* bare Si(100) with tilted surface dimers in a p(2×2) arrangement, etch step CH3F(g) → CH3 (on 1 Si) + F (on 1 Si) (CH3F breaking its C-F bond), cell area 1.18 nm²: transition-state theory on r2SCAN+rVV10 (remark: not checked against measurements) log10 of the gas-surface reaction rate per open site in s⁻¹ at 1 Torr and 600 °C, gas phase as the initial state 4.0, log10 of the rate constant (s⁻¹) from the adsorbed state at 25 °C 10.8, log10 of the rate constant (s⁻¹) from the adsorbed state at 250 °C 11.5, log10 of the rate constant (s⁻¹) from the adsorbed state at 600 °C 11.9
* Ge-doped t-Hf₀.₅Zr₀.₅O₂ (P42/nmc, 6.25% Ge on cation sites), in-plane lattice fixed to the polar phase's (111) plane at 0% biaxial strain, most stable orientation of this phase, one Hf₁₅Zr₁₅Ge₂O₆₄ special quasirandom structure: r2SCAN+rVV10 average Z*_Born(Ge) 3.89 e, average Z*_Born(Hf) 5.28 e, average Z*_Born(Zr) 5.37 e, average Z*_Born(O) -2.62 e
* the reaction Mo(PF)* → Mo* + PF* on Mo(110): optB88-vdW//rev-vdW-DF2 (remark: this method puts whole depositions too far uphill) surface reaction energy ΔE, each adsorbate in its own cell -0.04 eV
* gas-phase dissociative electron attachment e⁻ + GaMe3(C2H4) → GaMe2(C2H4) + CH3⁻: PBE0-D3(BJ)//ωB97X-D3(BJ) (remark: not checked against measurements) minimum energy thermochemically required for the reaction at 0 K 2.59 eV
* CaAg₂Ge₂ (space group #139): r²SCAN (remark: not checked against measurements) Ge s-state weight in the summed PDOS at E_F 5 %, percentage Ge p character of the projected density of states at the Fermi level 64 %
* Si-O cleavage by aqueous HF/CH3COOH in a Si(OH)₃-OSi(OH)₃ cluster representing SiO₂, extra explicit H2O: 3, etchant: 1 mol/L, preassociated, mechanism: associative, path: alternative to lowest found: r2SCAN-D4/SMD//B3LYP-D4 (remark: this method missed its lab check) ΔG‡ at 25 °C (maximum rise in G from the reactants or any prior minimum) 39.0 kJ mol⁻¹
* freestanding ZrO₂ membrane with (112) faces and 8 cation layers, derived from the tetragonal P42/nmc polymorph, hkl in the 3.6 × 3.6 × 5.2 Å cell setting, 5 H₂O/37 Å² adsorbed on each face: r2SCAN+rVV10 (remark: not checked against measurements; it may have no barrier to the lower form; some molecules are loosely bound and turn easily; sensitive to the arrangement of H; only metastable) abs. face-to-face vacuum-level offset 0.01 eV, Δ(E_vac − E_VBM) relative to the bare film (bulk VBM, mean of the two faces) -0.25 eV
* gaseous TaF3(NH2), name: amidotrifluorotantalum: ωB97M-V without VV10//ωB97X-D3(BJ) (remark: not checked against measurements) mean static electronic polarizability volume α′ 7.54 Å³
* cubic scandium oxide, P at an interstitial site (Pᵢ): DD-RSH-CAM distance between P and its nearest neighbor O in the +5 charge state 1.51 angstrom, distance between P and its nearest neighbor O in the +3 charge state 1.59 angstrom, distance between P and its nearest neighbor O in the +1 charge state 1.69 angstrom, distance between P and its nearest neighbor O in the -1 charge state 1.64 angstrom
* pristine W(110), reaction Ru(chd)(CO)3 → C9H7O3Ru* + H* (by C-H scission; Ru(chd)(CO)3 = tricarbonyl(1,3-cyclohexadiene)ruthenium), supercell area of 1.13 nm²: r2SCAN+rVV10 (remark: this method missed its lab check on barriers) surface reaction barrier starting from the adsorbed state 1.75 eV, transition-state level, with the zero of energy at the separated reactants -4.01 eV
* ordered Hf₀.₅Zr₀.₅O₂ (space group #7), Ge-on-Hf substitution (GeHf), polar orthorhombic phase, alternating Hf/Zr (001) layers, charge state -1, S = 1/2, approximately C1 symmetry: HSE (remark: this charge is never the stable one) net spin magnetization summed over all Ge sites 0.47 electrons, net spin magnetization summed over all Hf sites 0.02 electrons, net spin magnetization summed over all O sites 0.47 electrons, net spin magnetization summed over all Zr sites 0.03 electrons
* acid hydrolysis of the Si–Ge bond in the SiGe cluster model Si(GeH₃)(OH)₂-GeH₃ by aqueous H₃O⁺, microsolvated by 3 additional H2O, c(etchant) = 1 mol/L, direct path without an adduct: PBE0-D3(BJ)/SMD//B3LYP-D4 (remark: this method missed its lab check; in ωB97M-V/SMD it lies below a neighboring minimum, so is no barrier from that side; probably too high, as the hydronium must stay beside the bond) relative Gibbs energy of TS2 (2 H transfers, 25 °C, separated reactants = 0) 95.9 kJ mol⁻¹
* decomposition of adsorbed CHOH to adsorbed CH and adsorbed OH on Co/Si-terminated CoSi₂(110): harmonic transition-state theory on RPBE//rev-vdW-DF2 log10(k_f/s⁻¹) at 200 °C 4.3, log10(k_f/s⁻¹) at 300 °C 5.7, log10(k_f/s⁻¹) at 400 °C 6.8, log10 of the reverse rate constant in s⁻¹ at 300 °C, per site at unit coverages -4.7
* wurtzite GaN doped with 4.17% Gd on the cation sites, fully relaxed, single Ga₄₆Gd₂N₄₈ SQS: r2SCAN+rVV10 effective coordination number of Ga 4.0, mean bond length of gallium atoms 1.949 angstrom, effective coordination number of Gd 4.0, mean bond length of gadolinium atoms 2.218 angstrom, effective coordination number of N 3.9, mean bond length of nitrogen atoms 1.952 angstrom
* Rh(OAc)₂ + rearranged OAc⁺ + 2e⁻ channel in the electron ionization of gas-phase Rh(OAc)₃: B2GP-PLYP-D3(BJ)//ωB97X-D3(BJ) (remark: not checked against measurements) minimum energy thermochemically required for the reaction at 0 K 10.65 eV
* Σ41 (443)[1-10] symmetric tilt grain boundary in CsCl-type IrAl: r²SCAN (remark: may depend on the cell's size) radius of the largest interstitial hole, to the nearest nucleus 2.17 angstrom
* gas-phase reaction PH2(tBu) + HF → PH(tBu)F + H2: ωB97M-V//PBE0-D3(BJ) (remark: not checked against measurements; the barrier from the reactants' complex may be much higher) Δ‡H (one step, 298 K, from separated reactants) 232.9 kJ mol⁻¹, one-step free-energy barrier at T = 298 K and p = 1 bar, measured from the isolated reactants 273 kJ mol⁻¹, one-step free-energy barrier at T = 500 K and p = 1 bar, measured from the isolated reactants 301 kJ mol⁻¹, one-step free-energy barrier at T = 700 K and p = 1 bar, measured from the isolated reactants 329 kJ mol⁻¹
* zinc-blende silicon carbide, Be-on-Si substitution (BeSi), q = -1, S = 1/2, no scattering by free electrons or holes: PBEsol (partly with r2SCAN force constants) + T-matrix and Boltzmann transport (remark: the same calculation in r2SCAN missed its lab check on dopants that give free carriers; the defect's scattering is probably a little low; leaves out scattering by the defect's spin or reorientation; may not be converged in the phonon mesh; from a small supercell, whose images affect the defect strongly; sensitive to a small gap between the defect's levels) defect concentration n_d that lowers κ_L by 10% at 300 K 1.1e+19 per cm³, defect concentration n_d that lowers κ_L by 50% at 300 K 1.5e+20 per cm³
* gas-phase protolysis Ru(EtCp)(dmpd) + HCOOH → Ru(EtCp)(HCOO) + Hdmpd, Hdmpd: 2,4-dimethyl-1,3-pentadiene, dmpd: 2,4-dimethylpentadienyl: r2SCAN-D4//ωB97X-D3(BJ) (remark: the same calculation in ωB97M-V missed its lab check on activation energies; the saddle lies below the separated products; part of the path wasn't followed, so the barrier may be higher) enthalpy barrier at 298 K with respect to the free reactants on the singlet potential energy surface 43.7 kJ mol⁻¹
* substitutional Ru on Al sites at the Σ3 (111)[1-10] STGB in CsCl-structured RuAl, number of solute atoms per unit GB area = 3.24 nm⁻²: PBEsol + Landauer transport (remark: the same calculation in r2SCAN missed its lab check on pure metals' clean boundaries; may not be converged) change in specific resistance relative to the clean grain boundary -0.29 fΩ m², area-specific resistance 1.21 fΩ m², mean electron reflection probability 62.6 %, specific Landauer conductance (per unit area) 0.5176 ×10¹⁵ S/m²
* β-silicon nitride (space group #176), C-on-Si substitution neighboring a P-on-Si substitution (CSi–PSi), charge +1, Cs symmetry, local vibrational mode: the highest of 5, mainly a stretch of N-C: HSE06 at r2SCAN's lattice harmonic wavenumber 1312 cm⁻¹
* HfO₂ (polar orthorhombic Pca2₁) doped with Ca on 3.12% of the cation sublattice and charge-balanced by vacancies on 1.56% of O sites, (111) thin film under -3% epitaxial strain, equal biaxial, one Hf₃₁CaO₆₃ SQS supercell, single-domain, Cartesian 1 along the longest lattice vector of the polar cell, 3 along +P with fluorite as the zero of polarization: DFT-LDA (remark: not checked against measurements) effective d33 of a film clamped by its substrate, along the film normal -3.69 pm/V
* (111) surface of aluminum carrying 3.6 F per nm² on the terrace, etch step *AlF + *F → AlF2(g) (the Al is an adatom, and takes F from the terrace), cell area 1.10 nm²: transition-state theory on r2SCAN+rVV10 (remark: not checked against measurements; a lower path may exist; the products lie above the transition state; the saddle may be that of another motion) log10(k/s⁻¹) for barrier crossing at 25 °C 10.0, log10(k/s⁻¹) for barrier crossing at 250 °C 11.3, log10(k/s⁻¹) for barrier crossing at 600 °C 12.0
* amorphous InGaZnO4 (cooled at 3 K/ps), 96 O atoms, defect-free, quenched sample 1: LAK on r2SCAN geometries (remark: such values missed their lab check; a learned potential made the glass) ¹⁷O C_Q magnitude averaged over all sites 3.42 MHz, ¹⁷O QCC C_Q (mean magnitude over the 46 oxygen atoms coordinated to 3 metal centers) 4.42 MHz, ¹⁷O QCC C_Q (mean magnitude over the 50 oxygen atoms coordinated to 4 metal centers) 2.50 MHz
* the aqueous oxidation of the Si-Si bond of Si(SiH3)F2-SiH3 (a cluster model of silicon) by peracetic acid with HF, 3 further explicit waters, etchant at 1 mol/L, its parts already together, multistep oxidation: ωB97M-V/C-PCM//B3LYP-D4 (remark: this method missed its lab check; the change with temperature is unreliable) log₁₀(k_TST/s⁻¹) per bond (80 °C, [preassociated etchant] = 1 M) 1.2
* dissociative ionization of gas-phase WF₃Cl₂ by electron impact to give WF₂Cl₂⁺ + F + 2e⁻: PBE0-D3(BJ)//ωB97X-D3(BJ) (remark: not checked against measurements) minimum energy thermochemically required for the reaction at 0 K 12.90 eV
* zirconium vacancy defect at the (010)-oriented surface of CrB-type ZrSi terminated by silicon atoms, unreconstructed surface, lowest-energy termination: r²SCAN (remark: not checked against measurements; uses lower magnetic states in which it wasn't relaxed) Vineyard hopping prefactor ν across [001] 4.3 THz, ν_imag at the saddle point (magnitude), across [001] 2.5 THz
* pair of neutral Ti and Sb atoms in vacuum, lowest state found, E(AB) − E(A) − E(B): scalar-relativistic LDA (remark: not checked against measurements) pair interaction energy at an interatomic distance of 0.6 Å 1040.8 eV, pair interaction energy at an interatomic distance of 0.7 Å 602.9 eV, pair interaction energy at an interatomic distance of 0.8 Å 373.4 eV, pair interaction energy at an interatomic distance of 0.9 Å 243.7 eV, pair interaction energy at an interatomic distance of 1 Å 162.9 eV, pair interaction energy at an interatomic distance of 1.1 Å 108.5 eV
* gas-phase reaction IrI3 → IrI2 + I: a collision-limit estimate on ωB97M-V//PBE0-D3(BJ) with Lindemann falloff (remark: not checked against measurements; a ground state's spin is unsure; spin-orbit coupling is treated only roughly) upper bound on the rate constant as log10(k/s⁻¹), 300 °C, 100 Pa N₂ -0.3
* amorphous In-Ga-Zn oxide (In:Ga:Zn = 1:1:4), Ga atom (bonded to 4 O; 3.81 Å from the defect) (the higher in coupling of 2 such) at interstitial H (charge -1; as H on metal; nearest metals Zn at 1.6 Å, Zn at 1.7 Å, Zn at 2.9 Å, Ga at 3.2 Å and In at 3.5 Å): HSE06 on r2SCAN geometries (remark: such values missed their lab check; a learned potential made the glass; usually not the lowest form at this charge; includes a lasting rearrangement of the glass) nuclear quadrupole coupling constant C_Q of ⁷¹Ga 13.2 MHz
* adsorbate-free anatase TiO₂(101), ordered monolayer of the carboxylic acid C13H10O2 (R-COOH → RCOO* + H*, R = biphenyl-4-yl, H* on a surface anion), areal density 2.58 nm⁻², 1-molecule supercell: r2SCAN+rVV10 on rev-vdW-DF2 geometries (remark: this kind of calculation missed its lab check; such changes were mostly too negative) WF shift vs. uncoated substrate (flat-band vacuum-level step) -1.33 eV
* bare hexagonal La2O3(0001), reaction HfCl4 → HfCl3* + Cl* (dissociative adsorption), 1.20 nm² cell: rev-vdW-DF2//r2SCAN+rVV10 (remark: not checked against measurements) adsorption energy of the reactant before it reacts (negative values mean binding) -2.39 eV, E_rxn (product vs. separated reactants) -1.84 eV, energy of the product at the best site found, relative to the separated reactants -2.53 eV